Within LAK on r²SCAN geometries, a Zn atom (bonded to 3 O at 1.86 to 2.01 Å) in amorphous InGaZnO4 of low density (5.24 g/cm³) (defect-free, quenched sample 1) (remark: such values missed their lab check; a learned potential made the glass) is found to have a quadrupole coupling C_Q of ⁶⁷Zn of 47.0 MHz.
Within DFT-r2SCAN, a Zn atom (bonded to 4 O at 1.91 to 2.06 Å) (the lower in coupling of 2 such) in amorphous In-Zn oxide (In:Zn = 1:3) (defect-free, quenched sample 4) (remark: such values missed their lab check; a learned potential made the glass) is found to have a quadrupole coupling C_Q of ⁶⁷Zn of -16.4 MHz and a field-gradient asymmetry η of 0.86.
Within HSE06 on r²SCAN geometries, a Zn atom (bonded to 4 O; 3.45 Å from the defect) at an O vacancy holding one H (charge -1; as H on metal; the missing O was bonded to 2 In and 1 Zn; nearest metals Zn at 1.8 Å, In at 2.1 Å, In at 2.3 Å, In at 3.3 Å and In at 3.4 Å) in amorphous In-Ga-Zn oxide (In:Ga:Zn = 2:1:3) (remark: such values missed their lab check; a learned potential made the glass; metals trap two of the electrons, and in HSE06 such forms are almost never as stable as charge +1; includes a lasting rearrangement of the glass) is found to have a quadrupole coupling C_Q of ⁶⁷Zn of -14.0 MHz.
A Zn atom (bonded to 4 O; 3.32 Å from the defect) at an O vacancy (charge +2; the missing O was bonded to 2 In, 1 Ga and 1 Zn; nearest metals In at 2.0 Å, Zn at 2.2 Å, Ga at 2.3 Å, In at 2.7 Å and Zn at 3.3 Å) in amorphous phase of In-Ga-Zn-O with 1:3:6 cation stoichiometry was studied in HSE06 on r²SCAN geometries (remark: such values missed their lab check; a learned potential made the glass; includes a lasting rearrangement of the glass), where its quadrupole coupling C_Q of ⁶⁷Zn equals 23.7 MHz.